Simulation summary

According to scalar-relativistic Hartree-Fock, a two-atom system of uncharged S and Ba in free space (lowest-energy state found, zero impact parameter, as a function of c.m. collision energy) (remark: not checked against measurements) has a minimum approach distance at an energy of 1 eV of 2.025 Å, a minimum approach distance at an energy of 3 eV of 1.927 Å, a minimum approach distance at an energy of 10 eV of 1.721 Å, a minimum approach distance at an energy of 30 eV of 1.461 Å, a minimum approach distance at an energy of 100 eV of 1.151 Å and a minimum approach distance at an energy of 300 eV of 0.853 Å.

According to scalar-relativistic MP2, a two-atom system of uncharged Hf and Pb in free space (lowest-energy state found, zero impact parameter, as a function of c.m. collision energy) (remark: not checked against measurements) has a minimum approach distance at an energy of 300 eV of 1.024 Å.